1. Sc$_2$CuAgSe$_4$ [Cm]: r2SCAN+rVV10 calculated E$_{gap}$ 1.2 eV
2. Ca$_2$Zn$_3$CdSe$_2$Te$_4$ [C2]: HSE06 calculated E$_{gap}$ 1.9 eV
3. HfTaW$_2$Si$_2$ [Fmm2]: HSE06 calculated E$_{gap}$ 0.0 eV
4. Mn3GaC [Pm-3m]: GGA-PBEsol calculated E$_{gap}$ 0.0 eV